Simulation summary

compound, space group, case, functional, result
La3N2S, P-3m1, "neutral N vacancy, 24-atom cell", r2SCAN, "near-Fermi-level density of states (DOS, window half-width ≈ 0.4 eV) 0.394 states/eV per atom"
K2PtI3Br, Amm2, -, PBEsol, "speed of sound (shear waves, polycrystal) 1.118 km s⁻¹; Debye temperature from elastic wave velocities 109.5 K"
Ta2Ni5(110) surface, Ibam, 11.0 Å thick, MS0, calculated energy gap 0.00 eV
MgCdZnO3, C2/m, "neutral Cd antisite on the Mg site (CdMg), 36-atom supercell", PBEsol, calculated largest eigenvalue gap in the neighborhood of the Fermi level 0.558 eV; calculated occupied-unoccupied gap 0.558 eV